With r²SCAN, we obtain for orthorhombic CoInSn [Fddd, #70] an elastic constant (C11) of 133 GPa, an elastic constant (C12) of 40.5 GPa, an elastic constant (C13) of 35.5 GPa, an elastic constant (C22) of 124 GPa, an elastic constant (C23) of 39.9 GPa and an elastic constant (C33) of 168 GPa. With r²SCAN, we obtain for orthorhombic RhPtSn2 [Pmc21, #26] an elastic constant (C44) of 79.5 GPa, an elastic constant (C55) of 90.8 GPa and an elastic constant (C66) of 48.5 GPa.